Calculated properties

Within r²SCAN+rVV10, CsMgCl3 (P6_3/mmc) is found to have a shear modulus G of 10 GPa and an E-modulus of 26 GPa. Within DFT (r2SCAN), Sc4AsS3 (R-3m) is found to have a shear modulus G of 62 GPa and an E-modulus of 154 GPa. Within DFT (r2SCAN), double perovskite Cs2NaInF6 is found to have a shear modulus G of 22 GPa and an E-modulus of 56 GPa. Within DFT (r2SCAN), Cs4K2Au (I4/mmm) is found to have a shear modulus G of 1 GPa and an E-modulus of 3 GPa. Within r²SCAN+U, Li4Fe5Ti2O12 (P21) is found to have a shear modulus G of 73 GPa and an E-modulus of 184 GPa. Within DFT-PBEsol, Y2In (P6_3/mmc) is found to have a shear modulus G of 28 GPa and an E-modulus of 73 GPa. ZrTi16Fe15 (Fm-3m) was studied in DFT (r2SCAN), where its shear modulus G equals 58 GPa and its E-modulus equals 148 GPa. Within r²SCAN+U, Sc11RhW12O48 (P2/m) is found to have a shear modulus G of 102 GPa and an E-modulus of 264 GPa.